Calculated properties

Ge/Zn(0001) (single adatom) | r2SCAN+rVV10 (remark: this method missed its lab check on barriers) | adatom migration barrier for hopping in the most favorable direction: 0.115 eV
cubic Y<sub>2</sub>O<sub>3</sub>, point defect Bi<sub>Y</sub>, on Y bonded to 6 O at 2.28 Å on average, magnetization 0 μB per cell at charge -2 and 1 μB per cell at charge -3, not the lowest-energy form at charge -3 | HSE06 (remark: one charge is never the lowest (negative U); one charge would lose its carrier to a band; such energies were too low in their lab check) | vertical excitation energy from the defect level to the CBM, initial charge state -3: 1.49 eV
Si(100)-(2×1) with every dimer capped by one OH and one H, the OH groups aligned on one side of the row, C atom (in C16H41HfN4; bonded to 2 H, N and C; one of 8 alike) of reacted Hf(NEt2)4 (turned into C16H41HfN4 (with H from the slab, on O)), surface coverage 0.42 nm⁻² | PBEsol ΔSCF on r2SCAN+rVV10 geometries (remark: its lab check passed, but had no case like this; the surface is metastable, as it has a lower form; other products may be lower) | E<sub>B</sub>(C 1s) (adsorbate-free surface E<sub>vac</sub> = 0, calibrated to one experimental line): 289.98 eV
TaAs in I4<sub>1</sub>md, no. 109, freestanding (001) thin film (t = 0.59 nm), thickness: 4 atomic layers, termination: asymmetric (Ta on top), top-side adsorbate: ordered H at 8.4 atoms/nm², temperature: 300 K, transport axis: in-plane <100> with the higher conductance | RPBE on rescaled r2SCAN geometries (remark: not checked against measurements; functionals differ widely on its moments) | Sharvin conductance per unit width: 4.28 G₀/nm | ballistic Landauer conductance per cross-sectional area G/A: 0.561 ×10¹⁵ S/m² | ballistic conductance per area normalized to the bulk value: 13.9 | σ/σ<sub>bulk</sub> (same constant τ): 9.29 | G↑/(G↑ + G↓) in the ballistic limit (↑ = majority spin): 46 % | fraction of the adsorbate-free film's ballistic conductance along the same lattice direction: 0.929
indium zinc oxide (amorphous, 2 In per 1 Zn), O atom (bonded to 2 In and 1 Zn at 1.86 to 2.09 Å), defect-free, melt-quenched sample 6 | HSE06 on r2SCAN geometries (remark: such values missed their lab check; a learned potential made the glass) | ¹⁷O C_Q: 4.13 MHz
In-Ga-Zn oxide (amorphous, 5:1:6 metal atomic ratio), O atom (neighbours Zn at 1.88 Å (which has 4 O), Zn at 1.95 Å (4 O), In at 2.14 Å (4 O); 2.34 Å from the defect) at an O vacancy with one H 2.6 Å away (charge -1; as H on metal; the missing O was bonded to 2 In and 2 Zn; the metals nearest to the vacant site are In at 1.6 Å, In at 1.9 Å, Zn at 2.6 Å, Zn at 2.7 Å and Zn at 2.9 Å) | HSE06 ΔSCF on r2SCAN geometries (remark: not checked against measurements; a learned potential made the glass; it may ionize in a larger cell; metals trap two of the electrons, and in HSE06 such forms are almost never as stable as charge +1; without the cell's charged background, about 0.2 eV higher per unit of positive charge) | ΔE<sub>B</sub>(O 1s) with respect to the pristine-film O average: -0.79 eV
gaseous ZnEt(SMe), name: ethyl(methanethiolato)zinc | binary-encounter-Bethe (BEB) theory on G0W0 levels//ωB97X-D3(BJ) (remark: not checked against measurements) | total cross section for ionization by electron impact at 70 eV: 16.6 Å² | total cross section for ionization by electron impact at 100 eV: 16.0 Å² | total cross section for ionization by electron impact at 200 eV: 12.8 Å² | total cross section for ionization by electron impact at 500 eV: 7.78 Å² | total cross section for ionization by electron impact at 1000 eV: 4.83 Å²
alpha-Al<sub>2</sub>O<sub>3</sub>, point defect Ta<sub>Al</sub>, spin magnetic moments of 0 and 1 μB in charge states +2 and +1, respectively | r²SCAN (remark: such values missed their lab check) | photoluminescence linewidth at 0 K for recombination of a conduction-band electron with the defect in charge state +2: 0.71 eV | FWHM at 0 K of the luminescence from hole capture by a centre of charge +1: 0.72 eV
clean Mo(110) single-crystal surface, ordered monolayer of the phosphonic acid C6H2F5O3P (R-PO(OH)2 → RPO3H* + ½ H2, R = pentafluorophenyl), 3.58 × 10¹⁴ molecules/cm², 2 per cell | BEEF-vdW on rev-vdW-DF2 geometries (remark: not checked against measurements) | monolayer formation energy per molecule from the uncoated substrate and the vapor (negative values favorable): -2.65 eV | φ (uncoated substrate): 4.78 eV
amorphous In-Ga-Zn oxide (In:Ga:Zn = 2:1:1), O atom (bonded to 2 In, 1 Ga and 1 Zn at 1.95 to 2.30 Å) (the higher in coupling of 2 such), defect-free, quenched sample 8 | r²SCAN (remark: such values missed their lab check; a learned potential made the glass) | ¹⁷O C_Q: -1.60 MHz | electric field gradient asymmetry parameter: 0.58
amorphous GeSe, reaction Ge-Ge + H2 → Ge-H + H-Ge of one molecule with one Ge-Ge bond, at one 2.72 Å bond picked as typical, with the attacked Ge bonded to 2 Se and 1 Ge, and the leaving Ge to 2 Se and 2 Ge at angles of 114°, 115° and 127° to the bond | transition-state theory on r2SCAN+rVV10 (remark: not checked against measurements; a learned potential made the glass; no tunnelling or back reaction) | base-10 logarithm of the ZPE-inclusive rate prefactor in s⁻¹ at 900 °C: 11.7
the reaction SiH2F2* → SiHF2* + H* on Si-terminated ZrSi2(021) (axes c < a < b) | RPBE//rev-vdW-DF2 (remark: DFT didn't follow the whole path; the reactant is unbound in this method, so this means little) | activation energy from the adsorbed reactant: 0.28 eV
a shorted capacitor of wurtzite Al0.67Sc0.33N (0001) between Pt(111) electrodes, 8 cation planes thick, ordered alloy with zigzag chains of the rarer cation, fcc Pt strained to fit the film, single domain, with In in place of all the outermost cations at its top interface, polarized toward the top interface | PBEsol with a finer k-mesh on r2SCAN+rVV10 geometries (remark: the same calculation in HSE06 missed its lab check; a band edge is near the Fermi level in r2SCAN+rVV10, so carriers may spill into the film) | electron Schottky barrier height with polarization pointing away from the interface: 1.66 eV | Φ<sub>n</sub> (P pointing toward the interface): 2.87 eV | p-type SBH (polarization away from the interface): 1.29 eV | hole injection barrier at the electrode to which the polarization points: 0.08 eV
reaction Si3H8* → SiH3SiH2* + SiH3* on Si-terminated IrSi(011) (axes b < a < c) precovered with 5.1 F per nm², cell cross-section 1.57 nm^2 | harmonic transition-state theory on rev-vdW-DF2 (remark: this method missed its lab check on clean surfaces' barriers; an adsorbed state may be short-lived; it may split as it lands; the surface itself rearranges; only an estimate, as no saddle converged; further bonds break past the saddle) | lg(k<sub>fwd</sub>/s⁻¹) at 200 °C: 8.8 | lg(k<sub>fwd</sub>/s⁻¹) at 300 °C: 9.3 | lg(k<sub>fwd</sub>/s⁻¹) at 400 °C: 9.6
4H-SiC, (P<sub>C</sub> + H<sub>i</sub>) complex, at a hexagonal (h) C lattice site, total spin moment 0 μB in the +2 charge state and 1 μB in the +1 charge state, a metastable rather than ground state in the +2 charge state | r²SCAN (remark: one charge is never the lowest (negative U); the pair isn't bound at some charges; one vibration describes it poorly; such values missed their lab check) | S (q = +2, from the q = +1 geometry): 8.9 | energy of the effective phonon mode at charge +2, 1D configuration coordinate for the +2/+1 transition: 176 meV | energy of the effective phonon mode at charge +1, 1D configuration coordinate for the +2/+1 transition: 75 meV
Si–F bond scission via acid hydrolysis with H<sub>3</sub>O⁺(aq) in the post-halogen-etch silicon model cluster Si(SiH<sub>3</sub>)<sub>3</sub>–F, associative pathway, 4 additional explicit waters, etchant concentration 1 mol/L | ωB97M-V/SMD//B3LYP-D4 (remark: this method missed its lab check; rough, as its top isn't a saddle; probably too high, as the hydronium must stay beside the bond) | gas-phase electronic contribution to ΔG‡ at 25 °C: 71.0 kJ/mol | continuum solvation contribution to the Gibbs energy of activation at 25 °C: -51.6 kJ/mol | ZPE part of the Gibbs barrier (25 °C): 1.6 kJ/mol | thermal correction to ΔH‡ at 25 °C (ZPE not included): 4.5 kJ/mol | entropic component of the activation free energy (−TΔS, 25 °C): 43.9 kJ/mol
Ti_Al point defect close to the interface of amorphous Al<sub>2</sub>O<sub>3</sub> on amorphous InGaZnO<sub>4</sub>, at a depth of 0.5 Å in amorphous Al<sub>2</sub>O<sub>3</sub> from interface 2, 4-fold coordinated by O | TASK (remark: one site in one model; one charge is only metastable; the same calculation in HSE06 missed its lab check) | defect level (+1/0) above E<sub>V</sub> of a-InGaZnO<sub>4</sub>: 3.37 eV
Sn–N bond scission in SnF<sub>3</sub>-NHSn(OH)<sub>3</sub> (oxidized Sn nitride surface cluster) by aqueous HF in the presence of H<sub>3</sub>O⁺, 1 M pre-complexed etchant, +3 explicit H2O, new metal-ligand bond forms first | r2SCAN-D4/SMD//B3LYP-D4 (remark: this method missed its lab check; the change with temperature is unreliable; the metal has fewer neighbors than in many solids, so may react far more easily than its film; the metal may hold too few waters; ωB97M-V's barriers on metals are below measured ones; forms with a further bridge, which can be much lower, were left out) | log10 of the pseudo-first-order Eyring rate constant per bond in s⁻¹ at 80 °C and 1 mol/L preassociated etchant: -0.4
perovskite BaZrO3 with 1 Si for Zr in 8 formula units, stress-free, space group Cm, pseudocubic axes a ≤ b ≤ c | r2SCAN+rVV10 (remark: not checked against measurements; functionals disagree on how polar it is; its symmetry isn't settled; includes local shifts around the defects) | mean Zr polar displacement along the a axis: 0.024 angstrom | polar displacement parallel to b averaged over zirconium sites: 0.024 angstrom | c component of the average Zr polar displacement: 0.024 angstrom
BF<sub>3</sub>/GaN(10-10) adsorption system with a bare substrate, molecularly adsorbed at 1.01 per nm² | r2SCAN+rVV10 (remark: partly dissociated, with a bond stretched by over 18%) | minimum F-Ga distance between adsorbate F and surface Ga: 1.97 angstrom | minimum B-N distance between adsorbate B and surface N: 1.55 angstrom | largest change in B-F bond length on adsorption: 0.254 angstrom
Zn<sub>4</sub>SeS<sub>3</sub> in P-43m, no. 215, point defect N<sub>S</sub>, chemically ordered alloy, elemental reservoirs (Δμ<sub>i</sub> = 0 for all species) | HSE06 (remark: not checked against measurements) | formation energy with the Fermi level at midgap: 2.73 eV | stable charge state q at midgap E<sub>F</sub>: -1 e | formation energy at the VBM for charge state -1: 4.24 eV
amorphous In-Ga oxide (In:Ga = 1:2), O atom (of a hydroxyl; neighbours Ga at 2.09 Å (which has 5 O), In at 2.23 Å (5 O), In at 2.35 Å (6 O); H at 1.007 Å; 1.01 Å from the defect) at interstitial H (charge +1; as a hydroxyl; nearest metals Ga at 2.3 Å, In at 2.4 Å, In at 2.6 Å, Ga at 2.7 Å and In at 2.9 Å) | LAK with a full core hole on r2SCAN geometries (remark: such values missed their lab check; a learned potential made the glass) | defect-induced shift of the same atom's O K-edge onset: 1.84 eV | shift in the center of gravity of the O K-edge absorption relative to the same atom without the defect: 1.29 eV
In<sub>2</sub>O<sub>3</sub> with an amorphous structure, O atom (bonded to 3 In; to 4 In without the defect; 3.68 Å from the defect) at interstitial H (charge -1; as H on metal; nearest metals In at 1.8 Å, In at 2.0 Å, In at 3.1 Å, In at 3.2 Å and In at 3.2 Å) | LAK on r2SCAN geometries (remark: such values missed their lab check; a learned potential made the glass; usually not the lowest form at this charge) | ¹⁷O C_Q: 3.12 MHz
O-site N in amorphous Ga-Zn mixed oxide ([Ga]:[Zn] = 1:2) | r²SCAN (remark: a learned potential made the glass; not checked against measurements, and a related check on crystals missed) | standard deviation across sites of the reaction energy ΔE for V_O (q = 0) + ½N<sub>2</sub> → filled vacancy (q = -1) at E<sub>F</sub> = E<sub>CBM</sub>: 0.42 eV | standard deviation across sites of the reaction energy ΔE for V_O (q = +2) + ½N<sub>2</sub> → filled vacancy (q = -1) at E<sub>F</sub> = E<sub>CBM</sub>: 0.64 eV
regular Hf-O bond in the near-interface region of HfO<sub>2</sub> on the (001) surface of Si, 1.7 Å into the amorphous HfO2 from interface 1, the upper (001) face of Si against HfO2, total charge 0, reaction: among the atoms of Hf-O + HF, a step that breaks Si-O, O-Hf, O-H and Hf-F and forms Si-F, O-H and O-Hf | r²SCAN (remark: one path at one site in one model; a more direct path may be much lower; an end point may not be fully relaxed; not checked against measurements) | apparent activation energy relative to the separated neutral site and gas-phase HF: 1.55 eV
rhombohedral YOF in R-3m, Re on Y's site | G₀W₀@r2SCAN + r2SCAN relaxation energies (remark: spin-orbit coupling matters here, and is left out; less sure for a partly filled d or f shell; a charge may not be stable; an unsure finite-size correction; the carriers may be the host's own; the host's gap may be too narrow; not converged with the cell's size; not checked against measurements) | transition level (-3/-4) above E<sub>v</sub>: 6.95 eV
F-covered AlN(0001) (3 F per 4 topmost Al), N atom (bonded to 3 H, and to Al of the surface; donating 3 H bonds to F) of intact adsorbed NH3, surface coverage 1.00 nm⁻² | r2SCAN on r2SCAN+rVV10 geometries (remark: the slab has an unscreened polarization field; a bond of the surface opens) | Bader atomic charge q(N) in the electronic ground state: -1.49 e | QTAIM charge of N in the presence of the core hole, including the hole's charge: -1.43 e | increase in the adsorbate's Bader electron population with the core hole (an overestimate of the charge transfer): 0.17
baddeleyite (ZrO<sub>2</sub>), (C<sub>O</sub> + Sr<sub>Zr</sub>) complex, charge -1, spin 1/2, on the O site with 3 Zr at a mean 2.09 Å, about C1 symmetry, nucleus: O with 4 Zr at 2.13 to 2.27 Å, 2.71 Å from the atom with the most spin | HSE06 | isotropic ¹⁷O HFCC: -5.72 MHz | A<sub>dip</sub>(¹⁷O) (A∥ = A<sub>iso</sub> + 2A_dip): -1.85 MHz | C<sub>Q</sub>(¹⁷O): -0.87 MHz | asymmetry parameter η: 0.45 | Voronoi atomic spin population ρ: 0.013 electrons | N<sub>s</sub>↑ − N<sub>s</sub>↓ in the atom's PAW sphere: 0.001 electrons
zinc-blende SiGe, point defect Ir<sub>Si</sub>, atomically ordered alloy, net magnetization 1 μB/cell (q = 0), 0 μB/cell (q = -1) | r²SCAN (remark: the same atoms are lower as another defect; the spin is unsure; such values missed their lab check) | FWHM at 0 K of the luminescence from hole capture by a centre of charge -1: 0.10 eV
aqueous oxidation of the Ge-Ge bond of GeH-Ge at a corner of a ten-atom cage cut from germanium and capped with H, as on a (111) face (a cluster model of germanium) by H2O2, oxidation in a single elementary step, 1 molar etchant, 3 more waters included explicitly | ωB97M-V/SMD//B3LYP-D4 (remark: this method missed its lab check; the change with temperature is unreliable; B3LYP-D4 and ωB97M-V disagree, so the saddle may be misplaced; probably too high, as this functional overestimates saddles with a long O-O bond; ωB97M-V's barriers for Ge and SiGe are far above those from measured etch rates) | Gibbs energy of activation at 80 °C taken as the largest increase from the reactants or any preceding minimum: 185.8 kJ/mol | log10 of the per-bond transition state theory rate in s⁻¹ at 80 °C in 1 M etchant: -14.6
elementary step AlH(CH<sub>3</sub>)<sub>2</sub>* → AlH(CH<sub>3</sub>)* + CH<sub>3</sub>* on θ-CuAl<sub>2</sub>(001) (Al termination) precovered with 2.2 hexafluoroacetylacetonate (hfac) per nm², 1.83 nm² cell, hfac: hexafluoroacetylacetonate | r2SCAN+rVV10//rev-vdW-DF2 (remark: the same calculation in rev-vdW-DF2 missed its lab check on clean surfaces' barriers; counts from the reactant's rearranged layer; the search may have missed a lower arrangement of the layer; the clean surface's cell may differ in width) | transition-state destabilization relative to the clean surface, both energies referenced to the gas (positive = less stable): 0.16 eV
the aqueous conversion of [MgBr(H2O)5]⁺ (octahedral, singlet) to [MgBr(H2O)4]⁺ (trigonal bipyramidal, singlet), balanced by liquid water | LC-ωPBE-D3(BJ)/SMD//B3LYP-D4 with no outer waters (remark: not checked against measurements) | standard Gibbs free energy change at 25 °C: 11.1 kJ/mol